DFT results

Calculations on a (1 1 0)-oriented surface of intermetallic TiTaMoAl (P4mm) (11.5-Å-thick slab) with hybrid DFT (HSE06) (remark: doubtful: it includes the strain energy of another functional's geometry) yield a surface energy of 2.48 J/m². With hybrid DFT (HSE06), we obtain for the (010) surface of TaNbMoP3 (Cm) (4.9 Å film) (remark: doubtful: it includes the strain energy of another functional's geometry) a surface energy of 2.37 J/m². With SOGGA, we obtain for a (1 0 1)-oriented surface of intermetallic NbAu2Zn3 (P4/mmm) (5.5-Å-thick slab) (remark: doubtful: it includes the strain energy of another functional's geometry) a surface energy of 1.57 J/m². With PET-OMAD-S (machine-learned potential), we obtain for a (0 1 0)-oriented surface of Cs2Al2P2S (C2/m) (4.0-Å-thick slab) a surface energy of 0.44 J/m². With rMS-RPBEl, we obtain for a (1 0 0)-oriented surface of Si2CGe (C2) (6.9-Å-thick slab) (remark: doubtful: it includes the strain energy of another functional's geometry) a surface energy of 1.12 J/m². Calculations on a (0 0 1)-oriented surface of vanadium molybdenum carbide (V2Mo2C3) (C2/m) (10.2-Å-thick slab) with mBEEF (remark: doubtful: it includes the strain energy of another functional's geometry) yield a surface energy of 2.23 J/m². With PBEsol+SOC, we obtain for a (0001)-oriented surface of hexagonal UPt3 (9.9-Å-thick slab) (remark: doubtful) a surface energy of 1.51 J/m². Calculations on a (10-10)-oriented surface of intermetallic Ta2Ni3Zn (P63/mmc) (4.2-Å-thick slab) with HSEsol (remark: doubtful: it includes the strain energy of another functional's geometry) yield a surface energy of 2.71 J/m². Calculations on a (0 1 0)-oriented surface of molybdenum ruthenium germanide (MoRuGe4) (P21/m) (7.0-Å-thick slab) with BEEF-vdW (remark: doubtful: it includes the strain energy of another functional's geometry) yield a surface energy of 1.23 J/m². With MS0, we obtain for a (0 1 0)-oriented surface of silver thallium sulfide (AgTlS) (Pnma) (4.3-Å-thick slab) (remark: doubtful: it includes the strain energy of another functional's geometry) a surface energy of 0.20 J/m². Calculations on a (1 0 0)-oriented surface of intermetallic WNiAl (Cmmm) (8.1-Å-thick slab) with PET-OMat-S (machine-learned potential) yield a surface energy of 2.17 J/m². Calculations on a (1 1 0)-oriented surface of calcium platinum arsenide (CaPtAs) (Pmc21) (3.9-Å-thick slab) with DFT-LDA (remark: doubtful: it includes the strain energy of another functional's geometry) yield a surface energy of 0.89 J/m².